Formula & System & Functional & Remark & Result \\
\hline
wurtzite BeO & diffusion of interstitial hydrogen, path: the lowest for long-range travel within one plane, charge +1 & HSE & a rival form or path lies close; not checked against measurements & lowest principal value of the saddle's elastic dipole less the ground state's orientation average (positive if it expands the crystal) -5.3 eV; middle principal value of the saddle's elastic dipole less the ground state's orientation average (positive if it expands the crystal) -3.1 eV; highest principal value of the saddle's elastic dipole less the ground state's orientation average (positive if it expands the crystal) 1.5 eV \\
gaseous GaPhCl2 & name: dichloro(phenyl)gallium & ωB97M-V//ωB97X-D3(BJ) & - & Ga 4p share of the extra electron's orbital in the relaxed anion 32 %; Ga 4s share of the extra electron's orbital in the relaxed anion 28 %; Cl 3p share of the extra electron's orbital in the relaxed anion 17 %; C 2p share of the extra electron's orbital in the relaxed anion 11 %; share of the extra electron's orbital in the relaxed anion that lies outside the free atoms' occupied shells 8 %; root-mean-square radius of the extra electron's orbital in the relaxed anion 2.1 Å \\
am-HfO$_2$ with a surface OH concentration of 6.7 per nm² & surface O atom (bonded to 3 Hf; 3.4 Å below the surface's top heavy atom; one of 6 alike) & r²SCAN ΔSCF on r²SCAN+rVV10 geometries & its lab check passed, but had no case like this; one small patch, and a learned potential made the glass & core-level O 1s binding energy (from the vacuum level, calibrated to one measured line) 534.43 eV; core-level O 1s binding-energy shift (relative to the substrate's own line) 0.08 eV; initial-state part of the O 1s shift (relative to the substrate's own line) -0.01 eV; final-state (screening) part of the O 1s shift (relative to the substrate's own line) 0.09 eV \\
K + I system (two neutral atoms in free space) & lowest electronic state found, relative to the separated-atom limit & scalar-relativistic Hartree-Fock & not checked against measurements & interaction energy (0.25 Å apart) 10378.7 eV; interaction energy (0.3 Å apart) 6809.0 eV; interaction energy (0.35 Å apart) 4597.5 eV; interaction energy (0.4 Å apart) 3237.6 eV; interaction energy (0.45 Å apart) 2364.1 eV; interaction energy (0.5 Å apart) 1779.6 eV \\
the reaction Ru(EtCp)(dmpd)* → Ru(CH3C(CH)CHC(CH2)CH3)(EtCp)* + H* on Ru(0001) precovered with 3.8 NH per nm² & 1.59 nm² cell, dmpd: 2,4-dimethylpentadienyl & harmonic transition-state theory on r²SCAN+rVV10//rev-vdW-DF2 & the same calculation in rev-vdW-DF2 missed its lab check on clean surfaces' barriers; may be too fast, as any rise to the separated fragments isn't counted & log10 of the forward rate constant in s⁻¹ (200 °C) 8.7; log10 of the forward rate constant in s⁻¹ (300 °C) 9.4; log10 of the forward rate constant in s⁻¹ (400 °C) 9.9 \\
pyridine adsorbed on the clean Cu(111) surface & adsorbed without dissociation, 1.14/nm² & RPA@PBEsol//r²SCAN+rVV10 & this method missed its lab check & adsorption energy (negative if bound) -0.71 eV \\
a Si dangling bond (backed by two N and one O) near the interface of Si2N2O on Si(001) & 3.5 Å into the amorphous Si2N2O from interface 1, total charge +1, reaction: among the atoms of Si-H + H on an anion, a step that breaks O-H and forms H-H & r²SCAN & one path at one site in one model; a more direct path may be much lower; the H2 is bound to the site; a doubtful saddle; no saddle lies above both ends; not checked against measurements & energy of the transition state relative to the neutral dangling bond alone, H2 in the gas and a hole at the valence edge of Si 0.38 eV \\
deposition reaction MoO$_2$Br$_2$ + 5 SiH$_4$ → MoSi$_2$ + SiBr$_2$ + 2 SiO + 10 H$_2$ (solid MoSi$_2$, all other species gaseous) & - & ωB97M(2) with measured sublimation enthalpies and rev-vdW-DF2's formation energy of the solid & the same calculation in ωB97M-V missed its lab check & reaction enthalpy at 298 K 0.62 eV \\
t-ZrO$_2$ (space group P42/nmc) co-doped with 12.5% Y and 6.25% Ti on cation sites plus 3.12% compensating V_O per O site & fully relaxed Zr$_{26}$Y$_4$Ti$_2$O$_{62}$ supercell, one special quasi-random structure & HSE06 on r²SCAN+rVV10 geometries & the same calculation in r2SCAN+rVV10 missed its lab check; the polar phase is strongly distorted & energy relative to the polar Pca21 phase -24.9 meV per formula unit \\
Si-doped polar orthorhombic (Pca2_1) Hf$_{0.5}$Zr$_{0.5}$O$_2$ with Si on 6.25% of the cation sites and uncompensated vacancies on 3.12% of the O sites & stress-free, one Hf$_{15}$Zr$_{15}$Si$_2$O$_{62}$ SQS, homogeneous ferroelectric reversal, oxygen shifting across the cation planes via the Pbcm phase & r²SCAN+rVV10 & the polar phase is strongly distorted & volume per cation site (at the transition state) 32.69 Å³; calculated band gap (at the transition state) 1.22 eV \\
gas-phase reaction Al(EtCp)I2 → AlHI2 + cyclo[C(CHCH3)CHCHCHCH] & - & r²SCAN-D4//PBE0-D3(BJ) & not checked against measurements & reaction enthalpy at 298 K 189.5 kJ/mol \\
α-cristobalite SiO$_2$(101) with single silanols (one OH per surface Si) at 4.9 per nm² & reaction O-MoCl4* + BEt3 → O-MoEtCl3* + BEt2Cl (ligand swap with a co-reactant; following O-H* + MoCl5 → O-MoCl4* + HCl; the grafted Mo is bonded to one O of the surface), 1.63 nm² slab cell & HSE06-D3(BJ)//r²SCAN+rVV10 & not checked against measurements & activation barrier (from the adsorbed state) 0.80 eV; transition-state energy (relative to the separated reactants) 0.36 eV; reverse barrier (from the adsorbed products) 0.74 eV; overall barrier (largest rise from any state to a later one, desorption included) 0.80 eV \\